DFT results

At the r²SCAN level, Hf8Rh5B6 (space group Pm-3m) shows a net magnetic moment μ of 0.00 μ_B/atom.

According to r2SCAN+rVV10, ordered Ba0.5Sr0.5I2 (space group Pm, No. 6) has a net magnetic moment μ of 0.00 μ_B/atom.

At the r²SCAN level, LiBiBeO3 (space group P-1, No. 2) shows a net magnetic moment μ of 0.00 μ_B/atom.

At the HSE06 with spin-orbit coupling level, CsAgCu2Te2 (space group P-1, No. 2) shows an E_g,dir − E_g (HSE06+SOC) of 0.00 eV and a HSE06 energy gap without minus with spin-orbit interaction of 0.12 eV.

According to r2SCAN+rVV10, CsMnTe2 (space group I-4m2, No. 119) has a largest atom-resolved magnetic moment of 4.14 μ_B, a μ_0M of 0.32 T, a modulus of the electron spin polarization P(E_F) of 100 % and an energetic preference for ferromagnetism over the lowest-lying alternative ordering of 22 meV per magnetic atom.

At the HSEsol level, Li3LuO3 (space group R-3, No. 148) shows a net magnetic moment μ of 0.00 μ_B/atom.

According to an optimally tuned hybrid with spin-orbit coupling, KCdP (space group P-6m2, No. 187) has a calculated bandgap energy of 1.00 eV.

At the r2SCAN+rVV10 level, AgPb2BS4 (space group I-42m, No. 121) shows a formation energy of -0.40 eV per atom.

According to r2SCAN+rVV10, BaGdTh2As4 (space group R-3m, No. 166) has a bulk modulus K of 77 GPa.

At the GGA-PBE level, KMgAs (space group P4/nmm, No. 129) shows a calculated bandgap energy of 1.14 eV.

At the r²SCAN level, barium diuranate (space group I4/mmm, No. 139) shows a mass per unit volume of 8.12 g cm⁻³, an energy relative to competing phases of 143 meV atom⁻¹ and a crystal binding energy relative to isolated atoms of 6.52 eV per atom.

At the r2SCAN+rVV10 level, thallium monotelluride (space group I4/mcm, No. 140) shows an exothermicity of the O2 uptake reaction of 3.43 eV per molecule and a relative mass taken up as O2 in the first step of 12.0 %.